* WTe2, sheet: MS2 electron work function 4.6 eV
* MoTe2, sheet, +1.6% biaxial strain in its plane: GGA-PBEsol electron work function 4.6 eV
* GeSb2Se4, sheet: LDA (remark: doubtful) electron work function 5.9 eV
* TaWS₄, 2D sheet, +1.5% uniaxial strain in its plane, at right angles to a shortest lattice vector: r²SCAN electron work function 6.0 eV
* MnBiInTe₄, 2D sheet: RPBE (remark: doubtful) electron work function 4.8 eV
* WMoO6, sheet, -0.75% biaxial strain in its plane: GGA-PBE (remark: doubtful) electron work function 7.9 eV
* MgCuClBr₃, 2D sheet: WC (remark: doubtful) electron work function 6.5 eV
* TaS₂, 2D sheet, +1% biaxial strain in its plane: GGA-PBE electron work function 6.0 eV
* IrAsI, 2D sheet: r²SCAN (remark: doubtful) electron work function 4.4 eV
* SnGe₂TeS₂Se₃, 2D sheet, on the lattice of SnPt2TeS2Se3: GGA-PBEsol (remark: doubtful) electron work function 5.6 eV
* ZrSnTe4, sheet: GGA-PBE electron work function 5.1 eV
* VSe₂, 2D sheet: PBE+rVV10L electron work function 5.0 eV
* GeBiSbS₄, 2D sheet, +1% uniaxial strain in its plane, at right angles to a shortest lattice vector: rev-vdW-DF2 (remark: doubtful) electron work function 6.3 eV
* TiMoTe₄, 2D sheet: GGA-PBEsol (remark: doubtful) electron work function 4.9 eV
* YCl, 2D sheet, +2.4% biaxial strain in its plane: rSCAN electron work function 4.3 eV
* Nb₂CS₂, 2D sheet, +3% uniaxial strain along a shortest lattice vector, other dimensions held: r²SCAN electron work function 5.8 eV
* ReMoTe4, sheet: GGA-PBE electron work function 4.4 eV
* NbSnS4, sheet: r²SCAN (remark: doubtful) electron work function 5.6 eV
* HfWS₂Se₂, 2D sheet: HSEsol (remark: doubtful: this k-mesh is coarse for a metal) electron work function 5.3 eV
* Ge₂PbC₃, 2D sheet, +4.8% biaxial strain in its plane: GGA-PBEsol (remark: doubtful) electron work function 4.4 eV
* WSn3S7Se, sheet: GGA-PBE (remark: doubtful) electron work function 5.7 eV
* WSe₂, 2D sheet, +3% uniaxial strain in its plane, at right angles to a shortest lattice vector: GGA-PBEsol electron work function 4.9 eV
* Zr₂P₂ClBr, 2D sheet, -1% biaxial strain in its plane: GGA-PBEsol (remark: doubtful) electron work function 4.0 eV
* HfSnS₂Se₂, 2D sheet, +1.5% biaxial strain in its plane: GGA-PBE (remark: doubtful) electron work function 6.1 eV
* WZrTiS6, sheet: PBE+rVV10L electron work function 5.5 eV
* TaNbMo₂Se₈, 2D sheet: GGA-PBE electron work function 5.4 eV
* HfTiSSe₃, 2D sheet: LDA electron work function 5.6 eV
* GaSbTe₃, 2D sheet: AM05 (remark: doubtful) electron work function 4.5 eV
* Ga2SeTe2, sheet, on the lattice of Sb2SeTe2: GGA-PBE (remark: doubtful) electron work function 5.3 eV
* NbWS₂Se₂, 2D sheet: GGA-PBE (remark: doubtful) electron work function 5.3 eV
* TaMoSe3Te, sheet, -2% biaxial strain in its plane: r²SCAN (remark: doubtful) electron work function 5.5 eV
* MoSnS₄, 2D sheet: RPBE electron work function 5.7 eV